{"formula": "AlGaInN3", "sg": "#156", "case": "(11-20)-plane biaxial strain: -3%", "xc": "SCAN+rVV10", "strain energy [meV per atom]": 27.30, "average in-plane stress (σ_xx + σ_yy)/2 (tensile > 0) [GPa]": -11.57}
{"formula": "PbAg2SrCl6", "sg": "#148", "case": "uniaxially strained by +1.5% along [1-100], zero transverse strain", "xc": "r2SCAN", "strain energy [meV per atom]": 0.700, "uniaxial stress (tension positive) [GPa]": 0.510}
{"formula": "GaInCu2Te4", "sg": "#121", "case": "biaxially strained by +1.5% in the (001) plane, cell otherwise fixed", "xc": "r2SCAN", "strain energy [meV per atom]": 4.451, "average in-plane stress (σ_xx + σ_yy)/2 (tensile > 0) [GPa]": 1.595}
{"formula": "zinc-blende CdS", "case": "(111)-plane biaxial strain: +3%", "xc": "PET-MAD-S 1.6 (machine-learned potential)", "strain energy [meV per atom]": 13.35, "average in-plane stress (σ_xx + σ_yy)/2 (tensile > 0) [GPa]": 2.784}